Simulation summary

compound	space group	case	theory	result
Pb2MgSnS4	#25	at the lattice parameters of Pb2CdSnS4	HSE06	computed band gap 0.21 eV
Hf2CoAl4	#8	at the lattice parameters of Ti2CoAl4	MS-PBEl	computed band gap 0.00 eV
PtNi4	#87	(001) biaxial strain, ε = +0.8%	LDA	computed band gap 0.00 eV
Si5C	#10	(001) biaxial strain, ε = -1.5%	r²SCAN	volume 16.1 Å³/atom